r2SCAN+rVV10 gives C9H6N2O in P-1, no. 2 an electrons per atom (filled shells, N 2p) of 3.5 and a band centre from the valence band top (filled shells, N 2p) of -3.19 eV.
r²SCAN predicts that Cs2Cd2O3 in P21/c, no. 14 has an electrons per atom (filled shells, Cs 5p) of 5.9, a band centre from the valence band top (filled shells, Cs 5p) of -7.73 eV, an electrons per atom (filled shells, Cd 4d) of 9.9, a band centre from the valence band top (filled shells, Cd 4d) of -6.96 eV, an electrons per atom (filled shells, O 2p) of 5.3 and a band centre from the valence band top (filled shells, O 2p) of -1.31 eV.
r²SCAN predicts that Ba6AgIn5 in Cmmm has an electrons per atom (filled shells, Ba 5p) of 6.0, a band centre from the Fermi level (filled shells, Ba 5p) of -14.11 eV, an electrons per atom (filled shells, Ag 4d) of 9.9, a band centre from the Fermi level (filled shells, Ag 4d) of -4.61 eV, an electrons per atom (filled shells, In 5s) of 1.7 and a band centre from the Fermi level (filled shells, In 5s) of -5.01 eV.
r2SCAN+U gives LaPu2O6 in Cm an electrons per atom (filled shells, La 5d) of 1.1, a band centre from the valence band top (filled shells, La 5d) of -2.99 eV, an electrons per atom (filled shells, La 4f) of 0.2, a band centre from the valence band top (filled shells, La 4f) of -1.80 eV, an electrons per atom (filled shells, Pu 6d) of 1.3 and a band centre from the valence band top (filled shells, Pu 6d) of -3.48 eV.
r2SCAN+rVV10 gives LaMg2Sb2 in P-3m1 an electrons per atom (filled shells, La 5d) of 2.3, a band centre from the Fermi level (filled shells, La 5d) of -2.74 eV, an electrons per atom (filled shells, La 4f) of 0.2, a band centre from the Fermi level (filled shells, La 4f) of -2.17 eV, an electrons per atom (filled shells, Sb 5s) of 1.6 and a band centre from the Fermi level (filled shells, Sb 5s) of -10.28 eV.
r²SCAN predicts that La3Au4Zn4 in Immm, no. 71 has an electrons per atom (filled shells, La 5d) of 2.5, a band centre from the Fermi level (filled shells, La 5d) of -2.54 eV, an electrons per atom (filled shells, La 4f) of 0.2, a band centre from the Fermi level (filled shells, La 4f) of -2.00 eV, an electrons per atom (filled shells, Au 5d) of 9.6 and a band centre from the Fermi level (filled shells, Au 5d) of -5.09 eV.
r²SCAN predicts that Au2Ga in P21/m, no. 11 has an electrons per atom (filled shells, Au 5d) of 9.6, a band centre from the Fermi level (filled shells, Au 5d) of -4.81 eV, an electrons per atom (filled shells, Ga 4s) of 1.4, a band centre from the Fermi level (filled shells, Ga 4s) of -6.56 eV, an electrons per atom (filled shells, Ga 4p) of 2.2 and a band centre from the Fermi level (filled shells, Ga 4p) of -4.14 eV.
r²SCAN predicts that Y4Sn2Sb in I-42d, no. 122 has an electrons per atom (filled shells, Sb 5s) of 1.5, a band centre from the Fermi level (filled shells, Sb 5s) of -9.90 eV, an electrons per atom (filled shells, Sb 5p) of 3.8 and a band centre from the Fermi level (filled shells, Sb 5p) of -3.07 eV.
r2SCAN+rVV10 gives PbY2I2 in R-3m, no. 166 an electrons per atom (filled shells, Pb 6s) of 1.5, a band centre from the valence band top (filled shells, Pb 6s) of -8.52 eV, an electrons per atom (filled shells, Pb 6p) of 3.3, a band centre from the valence band top (filled shells, Pb 6p) of -1.42 eV, an electrons per atom (filled shells, Y 4d) of 1.9 and an electrons per atom (filled shells, I 5p) of 5.3.
r²SCAN gives BiGaCr2S6 in P21/m an electrons per atom (filled shells, Cr 3d) of 4.7, a band centre from the valence band top (filled shells, Cr 3d) of -2.14 eV, an electrons per atom (filled shells, S 3p) of 4.6 and a band centre from the valence band top (filled shells, S 3p) of -2.84 eV.
r²SCAN predicts that Li2BaSrAsP in P3m1, no. 156 has an electrons per atom (filled shells, P 3p) of 4.9 and a band centre from the valence band top (filled shells, P 3p) of -1.28 eV.
r2SCAN+U gives Ba3Fe2PtO9 in P-3m1 an electrons per atom (filled shells, Ba 5p) of 5.9, a band centre from the Fermi level (filled shells, Ba 5p) of -10.52 eV, an electrons per atom (filled shells, Fe 3d) of 5.7, a band centre from the Fermi level (filled shells, Fe 3d) of -5.49 eV, an electrons per atom (filled shells, Pt 5d) of 7.2 and a band centre from the Fermi level (filled shells, Pt 5d) of -5.15 eV.
r²SCAN gives Ba2Zn4AlSi3 in P-4m2, no. 115 an electrons per atom (filled shells, Si 3p) of 3.9 and a band centre from the Fermi level (filled shells, Si 3p) of -2.52 eV.
r2SCAN+U gives Mg2ZnNpO6 in R3, no. 146 an electrons per atom (filled shells, Zn 3d) of 9.9, a band centre from the valence band top (filled shells, Zn 3d) of -4.34 eV, an electrons per atom (filled shells, Np 6d) of 1.7, a band centre from the valence band top (filled shells, Np 6d) of -3.67 eV, an electrons per atom (filled shells, Np 5f) of 3.6 and a band centre from the valence band top (filled shells, Np 5f) of -1.42 eV.
r²SCAN predicts that Sr4Nb2O9 in P-1, no. 2 has an electrons per atom (filled shells, Nb 4d) of 2.6, a band centre from the valence band top (filled shells, Nb 4d) of -4.02 eV, an electrons per atom (filled shells, O 2p) of 5.1 and a band centre from the valence band top (filled shells, O 2p) of -2.46 eV.
r2SCAN+U predicts that Eu3MnO6 in R-3, no. 148 has an electrons per atom (filled shells, O 2p) of 4.9 and a band centre from the Fermi level (filled shells, O 2p) of -3.61 eV.
r²SCAN gives Ag5Au2In in Pbam an electrons per atom (filled shells, Ag 4d) of 9.9, a band centre from the Fermi level (filled shells, Ag 4d) of -4.83 eV, an electrons per atom (filled shells, Au 5d) of 9.7, a band centre from the Fermi level (filled shells, Au 5d) of -4.55 eV, an electrons per atom (filled shells, In 5s) of 1.4 and a band centre from the Fermi level (filled shells, In 5s) of -5.99 eV.
r2SCAN+rVV10 gives C7H8N2S in P21/c an electrons per atom (filled shells, S 3p) of 3.7 and a band centre from the valence band top (filled shells, S 3p) of -3.72 eV.
r²SCAN gives GdMgCu in P-62m, no. 189 an electrons per atom (filled shells, Gd 5d) of 2.5, a band centre from the Fermi level (filled shells, Gd 5d) of -1.71 eV, an electrons per atom (filled shells, Gd 4f) of 7.0, a band centre from the Fermi level (filled shells, Gd 4f) of -5.56 eV, an electrons per atom (filled shells, Cu 3d) of 9.7 and a band centre from the Fermi level (filled shells, Cu 3d) of -3.12 eV.
r²SCAN predicts that Ca3C3Se in P1, no. 1 has an electrons per atom (filled shells, C 2p) of 3.6, an electrons per atom (filled shells, Se 4p) of 5.4 and a band centre from the valence band top (filled shells, Se 4p) of -3.08 eV.
r²SCAN predicts that Ba2CuZn3 in Fmmm, no. 69 has an electrons per atom (filled shells, Ba 5p) of 6.0, a band centre from the Fermi level (filled shells, Ba 5p) of -13.97 eV, an electrons per atom (filled shells, Cu 3d) of 9.9, a band centre from the Fermi level (filled shells, Cu 3d) of -2.86 eV, an electrons per atom (filled shells, Zn 3d) of 10 and a band centre from the Fermi level (filled shells, Zn 3d) of -7.44 eV.
r²SCAN predicts that Cs2RaZn3F12 in R-3m, no. 166 has an electrons per atom (filled shells, Cs 5p) of 6.0, a band centre from the Fermi level (filled shells, Cs 5p) of -5.04 eV, an electrons per atom (filled shells, Zn 3d) of 9.7, a band centre from the Fermi level (filled shells, Zn 3d) of -4.36 eV, an electrons per atom (filled shells, F 2p) of 5.7 and a band centre from the Fermi level (filled shells, F 2p) of -2.12 eV.
r²SCAN predicts that Mg11Pd4In9 in Cmmm, no. 65 has an electrons per atom (filled shells, Pd 4d) of 9.6, a band centre from the Fermi level (filled shells, Pd 4d) of -3.39 eV, an electrons per atom (filled shells, In 5s) of 1.4, a band centre from the Fermi level (filled shells, In 5s) of -5.60 eV, an electrons per atom (filled shells, In 5p) of 2.8 and a band centre from the Fermi level (filled shells, In 5p) of -3.01 eV.
r²SCAN predicts that BaCu3In2 in Cmcm has an electrons per atom (filled shells, Ba 5p) of 6.0, a band centre from the Fermi level (filled shells, Ba 5p) of -13.77 eV, an electrons per atom (filled shells, Cu 3d) of 9.8, a band centre from the Fermi level (filled shells, Cu 3d) of -2.95 eV, an electrons per atom (filled shells, In 5s) of 1.3 and a band centre from the Fermi level (filled shells, In 5s) of -5.77 eV.